Simulation summary

When the ligand transfer F* + Zn(CH3)2 → CH3* + ZnF(CH3), which hands CH3 to a top Hf atom (originally bonded to 5 F and 1 O) on amorphous HfO2 with 6.7 F/nm² (1.19 nm² cell) is calculated with r²SCAN+rVV10 (remark: one patch of a glass that a learned potential made; the surface is metastable, as it has a lower form), the Bader charge of the reacting Hf atom at the transition state is 2.74 e, the Bader charge of the reacting F atom at the transition state is -0.76 e, the Bader charge of the reacting Zn atom at the transition state is 1.07 e and the Bader charge of the reacting C atom at the transition state is -0.53 e.